First-principles data

substitutional Si on the Ru site in amorphous Ru70Ta30, site average by RPBE on r2SCAN geometries (remark: not checked against measurements; a learned potential made the glass; sites were chosen for an easy hop of the host's atom) → solute–vacancy binding energy for an adjacent Ru vacancy (positive = attraction) 0.12 eV, E_m into a neighbouring V_Ru 0.32 eV
substitutional W on the Ru site in amorphous Ru50Zr50, site average by RPBE on r2SCAN geometries (remark: not checked against measurements; a learned potential made the glass; some hops differ from the host atom's; sites were chosen for an easy hop of the host's atom) → solute–vacancy binding energy for an adjacent Ru vacancy (positive = attraction) -0.38 eV